First-principles data

When Hf$_3$Sr$_2$BaO$_9$ (P4/mmm) is calculated with PBEsol, the theoretical density is 7.894 g/cm³, the mean nearest-neighbour distance is 2.219 angstrom, the lattice constant a is 4.113 angstrom, the cell parameter along the c axis is 12.34 angstrom and the average nearest-neighbor distance at the 6-coordinate Hf site is 2.056 angstrom.

We ran PBE on Ti$_3$YLa$_2$O$_9$ (P-3m1) (at 4 gigapascals) and found that its lattice constant a is 5.529 angstrom, its cell parameter along the c axis is 6.750 angstrom, its theoretical density is 6.080 g/cm³, its mean nearest-neighbour distance is 2.104 angstrom, its shortest Ti nearest-neighbour distance is 1.951 angstrom and its d$_{max}$ from Ti to its first coordination shell is 1.955 angstrom.

When Zn$_5$MgO$_6$ (P3m1) is calculated with PBEsol, the calculated VBM–CBM gap is 0.93 eV.

We ran PBE on NiWP$_2$ (P-3m1) and found that its near-Fermi-level density of states (DOS, window half-width ≈ 0.2 eV) is 0.238 states/eV per atom.